Calculated properties

crystal & space group & method & result \\
\hline
MgTiCu4In2 & P4/mmm & r2SCAN meta-GGA & electric field gradient (EFG) Vzz at magnesium nuclei 0.20 ×10²¹ V/m²; η of the EFG at Mg 0.00; size of the Mg NMR quadrupolar coupling CQ 0.944 MHz; max. NQR freq. (Mg) 0.283 MHz; electric field gradient (EFG) Vzz at titanium nuclei -1.05 ×10²¹ V/m²; η of the EFG at Ti 0.00 \\
Ga5Sr2Ge & #63 & r2SCAN meta-GGA & electric field gradient (EFG) Vzz at germanium nuclei -8.70 ×10²¹ V/m²; η of the EFG at Ge 0.10; size of the Ge NMR quadrupolar coupling CQ 41.3 MHz; max. NQR freq. (Ge) 6.87 MHz \\
MnPbCs2Cl6 & #225 & r²SCAN+U+rVV10 & electric field gradient (EFG) Vzz at cesium nuclei 0.00 ×10²¹ V/m²; electric field gradient (EFG) Vzz at lead nuclei -0.20 ×10²¹ V/m²; η of the EFG at Pb 0.00; electric field gradient (EFG) Vzz at manganese nuclei 0.00 ×10²¹ V/m²; electric field gradient (EFG) Vzz at chlorine nuclei 8.82 ×10²¹ V/m²; η of the EFG at Cl 0.00 \\
Zn2Ru2LaC & #123 & r2SCAN meta-GGA & electric field gradient (EFG) Vzz at carbon nuclei 3.25 ×10²¹ V/m²; η of the EFG at C 0.00 \\
Gd3IO8 & Cmcm & r2SCAN meta-GGA & electric field gradient (EFG) Vzz at iodine nuclei 2.88 ×10²¹ V/m²; η of the EFG at I 0.43; size of the I NMR quadrupolar coupling CQ 47.9 MHz; max. NQR freq. (I) 13.9 MHz \\
vanadium digermanide & #140 & r2SCAN meta-GGA & electric field gradient (EFG) Vzz at vanadium nuclei -3.66 ×10²¹ V/m²; η of the EFG at V 0.00; size of the V NMR quadrupolar coupling CQ 4.61 MHz; max. NQR freq. (V) 0.987 MHz; electric field gradient (EFG) Vzz at germanium nuclei -15.2 ×10²¹ V/m²; η of the EFG at Ge 0.09 \\
GaZn5 & #38 & r2SCAN meta-GGA & electric field gradient (EFG) Vzz at gallium nuclei 6.96 ×10²¹ V/m²; η of the EFG at Ga 0.45; size of the Ga NMR quadrupolar coupling CQ 28.8 MHz; max. NQR freq. (Ga) 14.9 MHz \\
SnPdBa & #14 & r2SCAN meta-GGA & electric field gradient (EFG) Vzz at barium nuclei -4.28 ×10²¹ V/m²; η of the EFG at Ba 0.71; size of the Ba NMR quadrupolar coupling CQ 24.4 MHz; max. NQR freq. (Ba) 13.2 MHz; electric field gradient (EFG) Vzz at palladium nuclei 13.3 ×10²¹ V/m²; η of the EFG at Pd 0.31 \\
BiAg5Ba6 & #71 & r2SCAN meta-GGA & electric field gradient (EFG) Vzz at bismuth nuclei -3.44 ×10²¹ V/m²; η of the EFG at Bi 0.76; size of the Bi NMR quadrupolar coupling CQ 35.1 MHz; max. NQR freq. (Bi) 5.57 MHz \\
HfAgKF6 & #149 & r2SCAN meta-GGA & electric field gradient (EFG) Vzz at potassium nuclei 0.49 ×10²¹ V/m²; η of the EFG at K 0.00; size of the K NMR quadrupolar coupling CQ 0.707 MHz; max. NQR freq. (K) 0.354 MHz; electric field gradient (EFG) Vzz at silver nuclei 3.81 ×10²¹ V/m²; η of the EFG at Ag 0.00 \\
Sn2CdMgP4 & #82 & r²SCAN+rVV10 & electric field gradient (EFG) Vzz at magnesium nuclei 0.43 ×10²¹ V/m²; η of the EFG at Mg 0.00; size of the Mg NMR quadrupolar coupling CQ 2.06 MHz; max. NQR freq. (Mg) 0.618 MHz; electric field gradient (EFG) Vzz at cadmium nuclei 1.84 ×10²¹ V/m²; η of the EFG at Cd 0.00 \\
C24H20BNa & I-42m & r²SCAN+rVV10 & electric field gradient (EFG) Vzz at sodium nuclei -0.73 ×10²¹ V/m²; η of the EFG at Na 0.00; size of the Na NMR quadrupolar coupling CQ 1.84 MHz; max. NQR freq. (Na) 0.921 MHz; electric field gradient (EFG) Vzz at boron nuclei 0.089 ×10²¹ V/m²; η of the EFG at B 0.00 \\
PdC10N2H10Cl4 & #12 & r²SCAN+rVV10 & electric field gradient (EFG) Vzz at nitrogen nuclei 1.71 ×10²¹ V/m²; η of the EFG at N 0.13; size of the N NMR quadrupolar coupling CQ 0.845 MHz; max. NQR freq. (N) 0.661 MHz; electric field gradient (EFG) Vzz at chlorine nuclei 17.0 ×10²¹ V/m²; η of the EFG at Cl 0.06 \\
Y2CaGeC & #123 & r2SCAN meta-GGA & electric field gradient (EFG) Vzz at calcium nuclei -10.3 ×10²¹ V/m²; η of the EFG at Ca 0.00; size of the Ca NMR quadrupolar coupling CQ 10.1 MHz; max. NQR freq. (Ca) 2.17 MHz; electric field gradient (EFG) Vzz at yttrium nuclei -27.8 ×10²¹ V/m²; η of the EFG at Y 0.02 \\
LaAcB2O6 & #15 & r2SCAN meta-GGA & electric field gradient (EFG) Vzz at lanthanum nuclei -7.93 ×10²¹ V/m²; η of the EFG at La 0.53; size of the La NMR quadrupolar coupling CQ 39.5 MHz; max. NQR freq. (La) 8.22 MHz; electric field gradient (EFG) Vzz at actinium nuclei 16.0 ×10²¹ V/m²; η of the EFG at Ac 0.84 \\
Ba2Mg15Al2 & R-3m & r2SCAN meta-GGA & electric field gradient (EFG) Vzz at barium nuclei 0.09 ×10²¹ V/m²; η of the EFG at Ba 0.00; size of the Ba NMR quadrupolar coupling CQ 0.497 MHz; max. NQR freq. (Ba) 0.249 MHz; electric field gradient (EFG) Vzz at aluminum nuclei -1.25 ×10²¹ V/m²; η of the EFG at Al 0.00 \\